Computed values

orthorhombic Ca3Ga2Ru2Si4 (Immm) | r2SCAN | cohesive energy: 4.57 eV/atom | states at Fermi level: 0.375 per eV per atom
KCaScS3 (P21/m) | r2SCAN+rVV10 | cohesive energy: 4.84 eV/atom